DFT results

## Nb2Mo3Se10 (Cm), (001) biaxial strain, ε = -2.4%
r2SCAN+D3(BJ) results
longest distance from Nb to its first shell of neighbours: 2.616 Å
strain normal to the (001) plane: 0.802 %

## Fe4AuGeC2 (P-6m2)
HISS results
remark: doubtful
volume: 12.1 Å³ per atom